With rev-vdW-DF2, we obtain for the reaction Mo((CH3)3CN)(N(CH3)2)* → Mo((CH3)3CN)* + N(CH3)2* on Mo/N-terminated β-Mo2N(001) (remark: the program warned about an electronic state) a TS Mo···N distance (bond cleavage) of 2.98 Å, a ν$_{imag}$ of the transition state (magnitude, slab frozen) of 102 cm^-1, a Bader charge on the adsorbate in the transition state (net) of -0.80 e and a ΔE$_{ZPE}$‡ for the forward reaction of -0.07 eV.